First-principles data

formula	space group	case	functional	remark	result
HfPdRuCu	P4/mmm	1 + 1 superlattice	DFT (r2SCAN)	-	mean atomic volume 14.9 Å^3/atom
Cu5Au5Sn2	P2	1 + 1 superlattice	hybrid DFT (HSE06)	-	computed E_gap 0.00 eV
monoclinic S2Se6SnTiZr2	Cm	periodic 2/2 multilayer	DFT (r2SCAN)	doubtful: it includes the strain energy of another functional's geometry	formation energy -1.22 eV/atom
monoclinic In2NbO8V	C2/m	periodic 2/2 multilayer	DFT (r2SCAN)	-	electron effective mass m* 2.92 m_e
PbSe2Zn	-	freestanding sheet, 180°-twisted bilayer, Se-on-Se stacking	rev-vdW-DF2	-	cell length a 4.028 Å; mean nearest-neighbor separation 2.585 Å; z_max − z_min of the atomic positions 12.95 Å; centre-to-centre interlayer spacing 7.989 Å
tetragonal CoPt2	I4/mmm	-	DFT-PBEsol	-	mean atomic volume 13.6 Å^3/atom
Pt2InGaSi2	P-4m2	1 + 1 superlattice	SevenNet-l3i5 (machine-learned potential)	-	bulk modulus 99 GPa
hexagonal CNi3	P6322	-	DFT-PBEsol	-	computed E_gap 0.00 eV
Pd2AlCu	Pmma	2 + 2 superlattice	SevenNet-0 (machine-learned potential)	-	bulk modulus 158 GPa
hexagonal InSn	P-6m2	periodic 3/3 multilayer	DFT-PBEsol	-	density of states N(E) averaged over approximately E_F ± 0.4 eV 0.541 states/eV per atom
CaPt2BiSb	P21/m	-	mBEEF	doubtful: it includes the strain energy of another functional's geometry	formation energy -0.77 eV/atom
tetragonal AgCo4Cu	P4/nmm	periodic 2/2 multilayer	DFT-PBEsol	-	calculated density 9.671 g/cm³; mean nearest-neighbor separation 2.413 Å; cell length a 2.602 Å; lattice constant c 20.65 Å; average distance between Ag and its 12 nearest neighbours 2.688 Å; average distance between Cu and its 12 nearest neighbours 2.533 Å
orthorhombic CrNb5	Cmmm	-	DFT-PBEsol	-	computed E_gap 0.00 eV
tetragonal CoIr2Mn	P4/mmm	-	SevenNet-0 (machine-learned potential)	-	elastic stiffness coefficient c44 97.61 GPa; Voigt-Reuss-Hill Poisson ratio ν_VRH 0.362; longitudinal wave velocity of the polycrystalline aggregate 4.479 km s⁻¹; transverse elastic wave velocity in the polycrystal 2.084 km s⁻¹; Debye temperature from elastic constants 298.9 K
tetragonal AuCaCoSi2	I-4m2	-	hybrid DFT (HSE06)	-	magnetization M 0.39 Bohr magnetons per atom
monoclinic HfNZnZr	C2/m	periodic 2/2 multilayer	DFT-PBEsol	-	mean atomic volume 15.0 Å^3/atom